an adsorbed Zr monomer at a type-B step (triangular microfacet) on Al(111) was studied in transition-state theory on PBEsol with r2SCAN+rVV10's prefactor (remark: the same calculation in r2SCAN+rVV10 missed its lab check on barriers; the search for paths was incomplete; a lower site may have been missed; the adatom is metastable, as it's lower once it enters or rearranges the surface; a saddle lies slightly off the traced path; the prefactor is assumed, and may be tenfold off; only a scale, as the barrier is under 3 kT), where its ledge-diffusion hop rate per path along the step bottom at 400 °C equals 1.8e+11 s⁻¹. a single Ta adatom at an A step (with a square microfacet) of Ni(111) was studied in transition-state theory on r2SCAN+rVV10 with RPBE's prefactor (remark: this method missed its lab check on barriers; the adatom is metastable, as it's lower once it enters or rearranges the surface), where its ledge-diffusion hop rate per path along the step bottom at 25 °C equals 1.4e+06 s⁻¹, its ledge-diffusion hop rate per path along the step bottom at 100 °C equals 2.5e+07 s⁻¹, its ledge-diffusion hop rate per path along the step bottom at 250 °C equals 6.8e+08 s⁻¹ and its ledge-diffusion hop rate per path along the step bottom at 400 °C equals 4.2e+09 s⁻¹. Within transition-state theory on PBEsol with r2SCAN+rVV10's prefactor, an adsorbed Mn monomer at a type-B step (triangular microfacet) on Ir(111) (remark: the same calculation in r2SCAN+rVV10 missed its lab check on barriers) is found to have a ledge-diffusion hop rate per path along the step bottom at 25 °C of 39000 s⁻¹, a ledge-diffusion hop rate per path along the step bottom at 100 °C of 1.4e+06 s⁻¹, a ledge-diffusion hop rate per path along the step bottom at 250 °C of 8.2e+07 s⁻¹ and a ledge-diffusion hop rate per path along the step bottom at 400 °C of 7.8e+08 s⁻¹. a single Pt adatom at a densely packed step edge of Ta(110) was studied in transition-state theory on r2SCAN+rVV10 with PBEsol's prefactor (remark: this method missed its lab check on barriers; the slab's magnetism may be an artefact), where its ledge-diffusion hop rate per path along the step bottom at 25 °C equals 35 s⁻¹, its ledge-diffusion hop rate per path along the step bottom at 100 °C equals 4900 s⁻¹, its ledge-diffusion hop rate per path along the step bottom at 250 °C equals 1.4e+06 s⁻¹ and its ledge-diffusion hop rate per path along the step bottom at 400 °C equals 3.1e+07 s⁻¹. Within transition-state theory on RPBE with r2SCAN+rVV10's prefactor, a single Hf adatom at a densely packed step edge of W(110) (remark: the same calculation in r2SCAN+rVV10 missed its lab check on barriers) is found to have a ledge-diffusion hop rate per path along the step bottom at 25 °C of 83 s⁻¹, a ledge-diffusion hop rate per path along the step bottom at 100 °C of 9900 s⁻¹, a ledge-diffusion hop rate per path along the step bottom at 250 °C of 2.3e+06 s⁻¹ and a ledge-diffusion hop rate per path along the step bottom at 400 °C of 4.8e+07 s⁻¹.